With ωB97M-V/C-PCM//B3LYP-D4, we obtain for attack by two HF(aq) on the SiN_x model cluster Si(NH$_{2}$)(OH)$_{2}$-NHSiH$_{3}$ with rupture of the Si–N bond (associative reaction path, 1 M etchant as a preformed complex, 3 added explicit waters) (remark: this method missed its lab check; no saddle was found, so a constrained structure stands in for it) a Gibbs free energy change from the isolated reactants to transition state 3 (silicon–nitrogen bond scission) at 25 °C of -25.7 kJ mol⁻¹.
With ωB97M-V/C-PCM//B3LYP-D4, we obtain for the aqueous cleavage of the Si-O bond of Si-OH at a corner of the cage Si4O6, whose other corners bear H (a cluster model of SiO2) by water (helped by H3PO4) (microsolvated by 3 extra waters, 1 mol/L etchant, associative route) (remark: this method missed its lab check; in ωB97M-V/SMD it lies below a neighboring minimum, so is no barrier from that side) a free energy of the third transition state (2 hydrogen transfers) relative to the isolated reactants at 25 °C of 59.2 kJ mol⁻¹.
With PBE0-D3(BJ)/SMD//B3LYP-D4, we obtain for the aqueous SiF$_{3}$-OSi(OH)$_{3}$ + F⁻ reaction (Si–O cleavage, SiO$_{2}$ cluster model) (microsolvated by 4 extra waters, 1 mol/L etchant, associative route) (remark: this method missed its lab check; in ωB97M-V/SMD it lies below a neighboring minimum, so is no barrier from that side) a free energy of the third transition state (2 hydrogen transfers) relative to the isolated reactants at 25 °C of -4.9 kJ mol⁻¹ and a free energy of the H-transfer transition state TS4 relative to the isolated reactants at 25 °C of -9.4 kJ mol⁻¹.
With ωB97M-V/C-PCM//B3LYP-D4, we obtain for the aqueous-phase H$_{2}$O$_{2}$ oxidation of the Si(SiH$_{3}$)F$_{2}$-SiH$_{3}$ cluster model of Si at its Si-Si bond (1 extra explicit H2O, 1 M etchant, multistep oxidation) (remark: this method missed its lab check; a structure keeps a stray imaginary mode) a G$_{rel}$(TS3) referenced to separated reactants, Si-O bond making, Si-Si and O-O bond breaking plus H transfer, 25 °C of 86.7 kJ mol⁻¹.
Calculations on the cleavage of the Si-H bond of Si(CH$_{3}$)$_{3}$-H (a cluster model of hydrogen-rich SiC or SiCO) by OH⁻ in aqueous solution (microsolvated by 3 extra waters, 1 mol/L etchant, associative route) with r²SCAN-D4/SMD//B3LYP-D4 (remark: this method missed its lab check; in ωB97M-V/SMD it lies below a neighboring minimum, so is no barrier from that side) yield a G$_{rel}$ of the 3rd TS (H transfer, T = 25 °C, zero at separated reactants) of 19.8 kJ mol⁻¹.
Calculations on the aqueous cleavage of the Si-O bond of Si(CH3)(OH)2-OSiH3 (a cluster model of a low-k organosilicate) by HF (2 further explicit waters, etchant at 1 mol/L, associative path) with ωB97M-V/SMD//B3LYP-D4 (remark: this method missed its lab check; in ωB97M-V/SMD it lies below a neighboring minimum, so is no barrier from that side) yield a Gibbs free energy change from the isolated reactants to transition state 3 (silicon–oxygen bond scission) at 25 °C of 43.8 kJ mol⁻¹.
Calculations on aqueous-phase breaking of the Si–O bond in SiF-O by HF at a corner of the triangular prism Si$_{6}$O$_{9}$, on the edge linking its two triangles, the remaining corners H-terminated, as a cluster model of SiO$_{2}$ (microsolvated by 3 extra waters, 1 mol/L etchant, associative route) with ωB97M-V/C-PCM//B3LYP-D4 (remark: this method missed its lab check; in ωB97M-V/SMD it lies below a neighboring minimum, so is no barrier from that side) yield a G$_{rel}$ of the 3rd TS (H transfer, T = 25 °C, zero at separated reactants) of 59.7 kJ mol⁻¹.
Calculations on the aqueous cleavage of the Si-N bond of Si(NHSiH3)2(NH2)-NHSiH3 (a cluster model of silicon nitride) by H2F3⁻ (3 further explicit waters, etchant at 1 mol/L, associative path) with PBE0-D3(BJ)/SMD//B3LYP-D4 (remark: this method missed its lab check) yield a Gibbs free energy change from the isolated reactants to transition state 3 (silicon–nitrogen bond scission) at 25 °C of 4.2 kJ mol⁻¹ and a relative Gibbs energy of the post-reaction complex (25 °C, separated reactants as zero) of -66.4 kJ mol⁻¹.
Calculations on the AcOH-assisted H₂O cleavage of the Si-N bond of Si(NHSiH$_{3}$)$_{2}$F-NHSiH$_{3}$ in water (Si₃N₄ cluster model) (microsolvated by 3 extra waters, 1 mol/L etchant, associative route) with ωB97M-V/C-PCM//B3LYP-D4 (remark: this method missed its lab check; in ωB97M-V/SMD it lies below a neighboring minimum, so is no barrier from that side) yield a G$_{rel}$ of the 3rd TS (H transfer, T = 25 °C, zero at separated reactants) of 29.0 kJ mol⁻¹.
With r²SCAN-D4/SMD//B3LYP-D4, we obtain for the aqueous scission of the silicon–nitrogen bond in SiF$_{3}$-NHBH$_{2}$ (a molecular model for SiBN) by HF in the presence of H$_{3}$O⁺ (associative reaction path, 1 M etchant as a preformed complex, 3 added explicit waters) (remark: this method missed its lab check; in ωB97M-V/SMD it lies below a neighboring minimum, so is no barrier from that side) a Gibbs free energy change from the isolated reactants to transition state 3 (silicon–nitrogen bond scission) at 25 °C of 13.6 kJ mol⁻¹.
Calculations on the cleavage of the Si–O bond by HF in water for the SiF$_{3}$-OSiH$_{3}$ cluster model of SiO$_{2}$ (microsolvated by 4 extra waters, 1 mol/L etchant, associative route) with DLPNO-CCSD(T)/CBS//B3LYP-D4 plus ωB97M-V/SMD solvation (remark: this method missed its lab check; in ωB97M-V/SMD it lies below a neighboring minimum, so is no barrier from that side) yield a G$_{rel}$ of the 3rd TS (H transfer, T = 25 °C, zero at separated reactants) of 16.3 kJ mol⁻¹.
With DLPNO-CCSD(T)/CBS//B3LYP-D4 plus ωB97M-V/SMD solvation, we obtain for the cleavage of the In–P bond by HBr in water for the In(OH)$_{2}$(H$_{2}$O)-PH$_{2}$ cluster model of InP (3 extra explicit H2O, [preassociated etchant] = 1 M, via initial coordination of the entering group to the metal) (remark: this method missed its lab check; in ωB97M-V/SMD it lies below a neighboring minimum, so is no barrier from that side; includes the metal's uptake of water; the metal may hold too few waters) a Gibbs free energy change from the isolated reactants to transition state 3 (indium–phosphorus bond scission) at 25 °C of -36.0 kJ mol⁻¹.
Calculations on the aqueous scission of the silicon–oxygen bond in Si(OSiH$_{3}$)(OH)$_{2}$-OSiH$_{3}$ (a molecular model for SiO$_{2}$) by H$_{3}$PO$_{4}$ in the presence of H$_{3}$O⁺ (associative reaction path, 1 M etchant as a preformed complex, 3 added explicit waters) with r²SCAN-D4/SMD//B3LYP-D4 (remark: this method missed its lab check; in ωB97M-V/SMD it lies below a neighboring minimum, so is no barrier from that side) yield a Gibbs free energy change from the isolated reactants to transition state 3 (silicon–oxygen bond scission) at 25 °C of 73.9 kJ mol⁻¹.
Calculations on the H$_{3}$PO$_{4}$-assisted hydrolysis of the Si–Si bond in the silicon cluster model SiH$_{2}$F-SiH$_{3}$ in aqueous solution (microsolvated by 3 extra waters, 1 mol/L etchant, associative route) with ωB97M-V/SMD//B3LYP-D4 (remark: this method missed its lab check; in ωB97M-V/SMD it lies below a neighboring minimum, so is no barrier from that side) yield a free energy of the third transition state (2 hydrogen transfers) relative to the isolated reactants at 25 °C of 92.6 kJ mol⁻¹.